DFT results

adsorbate-free W(110), Sn atom (bonded to 4 W of the surface) of reacted SnCl4 (split into Sn (on W) and 4 × Cl (on W)), coverage 0.88 × 10¹⁴ cm⁻²
functional: RPBE ΔSCF on r2SCAN+rVV10 geometries
remark: its lab check passed, but had no case like this; its calibration, in a metal, may not carry over; other products may be lower
BE(Sn 3d5/2) relative to the Fermi edge with single-line experimental calibration: 484.10 eV